Calculated properties

PET-OMat-S+D3(BJ) (machine-learned potential) predicts that rhodium replacing gallium (Rh_Ga) (site 2 of 2) in hexagonal Ga2S3 [P61] (substitution level 1/12) has a ΔE_sub of 1.62 eV.

rev-vdW-DF2 gives a sheet of CdAt2 [P-3m1] (1 layer) an E_vac − E_CBM of 4.08 eV.

MACE-MPA-0 (machine-learned potential) gives Zn2ZrMg [P4/mmm] (remark: without LO-TO splitting) a highest Γ-point phonon frequency of 219 cm-1.

MS0 gives the (100) face of B2NP [Pmn21] (12.9 Å slab) an E_vac − E_VBM of 5.24 eV.

HSE06 predicts that the (100) face of InIr2Hf [I4/mmm] (8.6 Å slab) has a D(E) averaged from about 0.2 eV below to about 0.2 eV above EF of 0.407 states/eV per atom.

BEEF-vdW gives a neutral zirconium vacancy defect (v_Zr) (12-fold site) in Zr8N2O [C2/m] (33-atom host supercell) a D(E) averaged from about 0.4 eV below to about 0.4 eV above EF of 0.697 states/eV per atom.

r2SCAN+SOC predicts that Rb3CsF8 [Immm] has an excess enthalpy over a mechanical mixture of I4/mmm CsF2 and I4/mmm RbF2 of 4.972 meV per atom.

rev-vdW-DF2 gives LiCdI3 [C2/m] a calculated energy gap of 2.28 eV.

r2SCAN gives a neutral titanium vacancy defect (v_Ti) (site 1 of 3) in Ti3Si5C8 [Pm] (32 atoms per supercell, pure elements as reference) a formation enthalpy of 4.03 eV.

HSE06 predicts that GaNiRuMn [F-43m] has a calculated energy gap of 0.00 eV.

MACE-MPA-0 (machine-learned potential) gives zirconium replacing niobium (Zr_Nb) in AlRu2Nb [Fm-3m] (substitution level 1/8) a ΔE_sub of -0.31 eV.

HSE06 gives the (100) surface of Mn2Zn5 [C2/c] (11.7 Å film) (remark: not the ground state) a magnetic moment of 1.14 Bohr magnetons per atom.

HSE06 predicts that Ti4InSiC2 [P-6m2] has a D(E) averaged from about 0.2 eV below to about 0.2 eV above EF of 0.290 states/eV per atom.

PET-OMat-S (machine-learned potential) gives arsenic replacing selenium (As_Se) (site 8 of 8) in Zn5Pb5Se8Te2 [P1] (substitution level 1/16) a ΔE_sub of 1.39 eV.

r2SCAN gives the (100) surface of Pt2Ni [I4/mmm] (8.1 Å film) a calculated energy gap of 0.00 eV.

HSE06 gives oxygen replacing phosphorus (O_P) in In5P2AsSb2 [Cm] (substitution level 1/6) a ΔE_sub of -0.18 eV.